First-principles data

Crystal & Method & Remark & Result \\
\hline
single Cu adatom on one layer of pseudomorphic Pt on Ru(0001) & transition-state theory on PBEsol with r²SCAN+rVV10's prefactor & not checked against measurements; the added element's arrangement is assumed & rate per path of hopping in the easiest direction (25 °C) 9.5e+09 s⁻¹; rate per path of hopping in the easiest direction (100 °C) 2.8e+10 s⁻¹; rate per path of hopping in the easiest direction (250 °C) 9.9e+10 s⁻¹ \\
individual Ru atom on the (111) surface of Cu & transition-state theory on PBEsol with r²SCAN+rVV10's prefactor & the same calculation in r2SCAN+rVV10 missed its lab check on barriers; only a scale, as the barrier is under 3 kT & rate per path of hopping in the easiest direction (25 °C) 8.9e+11 s⁻¹; rate per path of hopping in the easiest direction (100 °C) 1e+12 s⁻¹; rate per path of hopping in the easiest direction (250 °C) 1.2e+12 s⁻¹; rate per path of hopping in the easiest direction (400 °C) 1.3e+12 s⁻¹ \\
single Mo adatom on the W(110) surface alloy with 25 at.% Sn in the outermost layer & transition-state theory on RPBE with r²SCAN+rVV10's prefactor & not checked against measurements; the added element's arrangement is assumed & rate per path of hopping in the easiest direction (25 °C) 5.4e-18 s⁻¹; rate per path of hopping in the easiest direction (100 °C) 5.4e-12 s⁻¹; rate per path of hopping in the easiest direction (250 °C) 3.8e-05 s⁻¹; rate per path of hopping in the easiest direction (400 °C) 0.23 s⁻¹ \\
single Mo adatom on the Mo(211) surface & transition-state theory on RPBE with r²SCAN+rVV10's prefactor & the same calculation in r2SCAN+rVV10 missed its lab check on barriers & rate per path of hopping in the easiest direction (25 °C) 170 s⁻¹; rate per path of hopping in the easiest direction (100 °C) 20000 s⁻¹; rate per path of hopping in the easiest direction (250 °C) 4.4e+06 s⁻¹; rate per path of hopping in the easiest direction (400 °C) 8.7e+07 s⁻¹ \\